First-principles data

Task: estimate the r2SCAN+rVV10 result for Ge(100) 2×1 with each dimer OH-capped on one atom and H-capped on the other, the OH-capped atoms all on the same side of the row, and 2.3 F per nm² substituted for OH (1.28 nm² surface cell) (remark: from a provisional projection).
Answer: F-Ge ICOHP (avg.), added F attached to 1 Ge -6.77 eV and mean F-Ge bond order (ICOBI) for added F bonded to 1 Ge 0.66